* NaGaO2 in I-42d, -3% biaxial strain in the (100) plane: HSE06 hybrid DFT computed minimum vertical band gap 4.586 eV